KB₂BiO₆ [No. 148] by SevenNet-0 (machine-learned potential) -> lowest optical phonon at the zone centre (negative if imaginary) 97.77 cm⁻¹
RbNaCdTe2 [P2/c] by DFT-PBEsol -> density 4.502 g/cm³, mean distance to the nearest neighbour 3.086 Å
NiVLa₂O₆ [No. 148] by PET-OMat-S (machine-learned potential) (remark: not the ground state; without LO-TO splitting) -> highest zone-center phonon 660 cm⁻¹
CoRu₅W₂ [No. 38] by DFT-r2SCAN -> bulk modulus 327 GPa